{"compound": "Na3Si2B6", "space_group": "P-3m1", "method": "DFT (r2SCAN)", "heat of formation [eV atom⁻¹]": -0.11}
{"compound": "CsCo24Ge26", "space_group": "P6/mmm", "method": "DFT (r2SCAN)", "heat of formation [eV atom⁻¹]": -0.06}
{"compound": "Ni7CoNSe15", "space_group": "Cm", "method": "DFT (r2SCAN)", "heat of formation [eV atom⁻¹]": -0.20}
{"compound": "BeCdSn2P4", "space_group": "I-4", "method": "hybrid DFT (HSE06)", "heat of formation [eV atom⁻¹]": -0.20}
{"compound": "IrSbP", "space_group": "P21", "method": "r²SCAN+rVV10", "heat of formation [eV atom⁻¹]": -0.56}
{"compound": "Ba2BiAlSeS4", "space_group": "Pnma", "method": "r²SCAN+rVV10", "heat of formation [eV atom⁻¹]": -1.67}
{"compound": "BaSnN2", "space_group": "R-3m", "method": "r²SCAN+rVV10", "heat of formation [eV atom⁻¹]": -0.30}
{"compound": "Ta2S", "space_group": "Pbcm", "method": "DFT (r2SCAN)", "heat of formation [eV atom⁻¹]": -0.71}
{"compound": "CuSe", "space_group": "Pbca", "method": "r²SCAN+rVV10", "heat of formation [eV atom⁻¹]": -0.09, "experimental value": "CuSe (α, P63/mmc): formation enthalpy = -39.5 kJ/mol (298.15 K, direct synthesis calorimetry)"}
{"compound": "Ba4ZnO", "space_group": "Cmcm", "method": "DFT (r2SCAN)", "heat of formation [eV atom⁻¹]": -0.96}
{"compound": "Ti3Os2Cd2", "space_group": "I4/mmm", "method": "DFT (r2SCAN)", "heat of formation [eV atom⁻¹]": -0.43}
{"compound": "CuRu2O6", "space_group": "P-1", "method": "r²SCAN+U", "heat of formation [eV atom⁻¹]": -1.01}
{"compound": "NaSbSe2", "space_group": "Fd-3m", "method": "r²SCAN+rVV10", "heat of formation [eV atom⁻¹]": -0.73}
{"compound": "IrSi2", "space_group": "Fm-3m", "method": "DFT (r2SCAN)", "heat of formation [eV atom⁻¹]": -0.53}
{"compound": "LiLaNdSbO6", "space_group": "P-1", "method": "DFT (r2SCAN)", "heat of formation [eV atom⁻¹]": -2.84}
{"compound": "wurtzite-derived Mg2SbN3", "space_group": "Cmc21", "method": "DFT (r2SCAN)", "heat of formation [eV atom⁻¹]": -0.53}
{"compound": "GdAg8Ga7O8S8", "space_group": "P1", "method": "DFT (r2SCAN)", "heat of formation [eV atom⁻¹]": -1.16}
{"compound": "SbP4O12", "space_group": "P-1", "method": "r²SCAN+rVV10", "heat of formation [eV atom⁻¹]": -2.07}
{"compound": "Ba2Fe2O5", "space_group": "P21", "method": "r²SCAN+U", "heat of formation [eV atom⁻¹]": -2.34}
{"compound": "U3As5S", "space_group": "Pmmn", "method": "DFT (r2SCAN)", "heat of formation [eV atom⁻¹]": -1.07}
{"compound": "KCu2PS4", "space_group": "I-42m", "method": "HSE06+D3", "heat of formation [eV atom⁻¹]": -0.62}
{"compound": "CaGa", "space_group": "I41/amd", "method": "DFT (r2SCAN)", "heat of formation [eV atom⁻¹]": -0.53}
{"compound": "YHf2VO8", "space_group": "I-42m", "method": "DFT (r2SCAN)", "heat of formation [eV atom⁻¹]": -3.47}
{"compound": "Ho6Ni13Ga3C", "space_group": "R-3m", "system": "no spin", "method": "DFT (r2SCAN)", "heat of formation [eV atom⁻¹]": -0.53}